Task: estimate the r²SCAN with HSE06 band edges result for Cl on O's site in Ca2Al2O5 (Fmmm) (site 16n at 0.22 0 0.11, in the growth that favours it most) (remark: further charges may be stable).
Answer: formation energy with Fermi level in mid gap 2.23 eV

Task: estimate the r²SCAN with HSE06 band edges result for a fluorine atom occupying an oxygen lattice site in low-temperature monoclinic barium bismuth oxide (P21/c) (4e position (0.31, 0.01, 0.24), grown under conditions most conducive to this defect) (remark: further charges may be stable).
Answer: formation energy with Fermi level in mid gap 0.71 eV

Task: estimate the r²SCAN with HSE06 band edges result for a fluorine atom occupying an oxygen lattice site in tetragonal lanthanum orthovanadate (I41/amd) (in the growth environment that most promotes this defect).
Answer: formation energy with Fermi level in mid gap -0.07 eV

Task: estimate the r²SCAN with HSE06 band edges result for a zinc vacancy in sodium zinc orthophosphate (P21/c) (in the growth environment that most promotes this defect).
Answer: formation energy with Fermi level in mid gap 1.75 eV

Task: estimate the r²SCAN with HSE06 band edges result for an aluminum atom occupying a zinc lattice site in ordered Hg0.5Zn0.5S (P-4m2) (in the growth environment that most promotes this defect).
Answer: formation energy with Fermi level in mid gap -0.30 eV

Task: estimate the r²SCAN+rVV10 with HSE06 band edges result for an aluminum atom occupying a zinc lattice site in MgCdZn2Te4 (I-42m) (in the growth environment that most promotes this defect).
Answer: formation energy with Fermi level in mid gap 0.08 eV

Q: What does r²SCAN with HSE06 band edges give for a bismuth atom occupying a lead lattice site in aragonite-type lead(II) carbonate (in the growth environment that most promotes this defect) (remark: further charges may be stable)?
A: The formation energy with Fermi level in mid gap is -0.10 eV.

Task: estimate the r²SCAN+rVV10 with HSE06 band edges result for Ba on Cs's site in CsSbPo2 (P21/c) (in the growth that favours it most).
Answer: formation energy with Fermi level in mid gap 0.32 eV

Task: estimate the r²SCAN+rVV10 with HSE06 band edges result for Co on Cd's site in Cd3SeS2 (Fdd2) (site 16b at 0.01 0.08 0.5, in the growth that favours it most) (remark: further charges may be stable).
Answer: formation energy with Fermi level in mid gap 0.24 eV

Task: estimate the r²SCAN+rVV10 with HSE06 band edges result for a phosphorus atom occupying a sulfur lattice site in KNdS2 (R-3m) (in the growth environment that most promotes this defect) (remark: further charges may be stable).
Answer: formation energy with Fermi level in mid gap 1.39 eV

Q: What does r²SCAN with HSE06 band edges give for a fluorine atom occupying an oxygen lattice site in Sr6Pd5O15 (C2) (4c position, (x, y, z) = (0.14, 0.85, 0.85), μi fixed by equilibrium with the crystal's decomposition products)?
A: The formation energy with Fermi level in mid gap is 0.93 eV.

Q: What does r²SCAN with HSE06 band edges give for hydrogen at an interstitial site in chalcopyrite CGSe (I-42d) (in the growth environment that most promotes this defect)?
A: The formation energy with Fermi level in mid gap is 1.88 eV.

Q: What does r²SCAN with HSE06 band edges give for a silicon atom occupying a gallium lattice site in ZnGa4As4S (R3m) (3a site (0, 0, 0.6), most favorable growth conditions for the defect)?
A: The formation energy with Fermi level in mid gap is 0.14 eV.

Task: estimate the r²SCAN+rVV10 with HSE06 band edges result for a tin atom occupying a bismuth lattice site in CaAgBi (P63mc) (in the growth environment that most promotes this defect) (remark: Its formation energy is below zero at every Fermi level, so either the crystal takes up this defect in bulk, or a competing phase that would limit it isn't listed).
Answer: formation energy with Fermi level in mid gap -0.30 eV

Task: estimate the r²SCAN with HSE06 band edges result for a silicon atom occupying a nitrogen lattice site in Be2PN3 (Cmc21) (4a site (0, 0.35, 0.86), most favorable growth conditions for the defect) (remark: further charges may be stable).
Answer: formation energy with Fermi level in mid gap 8.37 eV

Q: What does r²SCAN+rVV10 with HSE06 band edges give for a selenium vacancy in Ag3NbSe2S2 (Cmm2) (in the growth environment that most promotes this defect)?
A: The formation energy with Fermi level in mid gap is 2.39 eV.